Computed values

With GGA-PBEsol, we obtain for the (100) surface plane of HfCoAs [Pnma] (film thickness 9.6 Å) an electron work function of 4.57 eV.

With optB86b-vdW, we obtain for TiPt₃S₃Se₅ [Cm] a calculated gap between the highest occupied and lowest unoccupied levels of 0.071 eV.

With PET-OMat-S (machine-learned potential), we obtain for MgCd₃Zn₂Te₄S₂ [Cm] a GH of 16.30 GPa, a Hill-averaged Young's modulus of 43.24 GPa, a highest zone-center phonon frequency of the computed cell of 343.4 cm⁻¹, a ΔH_mix relative to MgCd₃Zn₂S₆ (Cm) and MgCd₃Zn₂Te₆ (Cm) of 31.61 meV atom⁻¹, a Poisson's ratio (Voigt–Reuss–Hill average) of 0.327 and an isotropic aggregate VP of 3.587 km s⁻¹.

Calculations on the (100) surface of Ba6Mg2In [Fmmm] (9.1 Å film) with r2SCAN+SOC yield a N(E) within ~0.2 eV of EF of 0.991 states/eV per atom.